{"formula": "copper (Cu)", "sg": "Fm-3m", "case": "pair of substitutional W and P atoms on the Cu sublattice, 108-site cell, d_pair = 4.45 Å, site-to-site distance 4.37 Å, 2 host neighbors in common", "xc": "DFT (r2SCAN)", "change in relaxation volume upon pair formation [Å³]": 0.1, "largest displacement among the host lattice atoms [Å]": 0.05, "q_Bader(W) [e]": 0.56, "nearest W–Cu separation [Å]": 2.56, "displacement of W from the ideal lattice site [Å]": 0.02, "q_Bader(P) [e]": -0.56}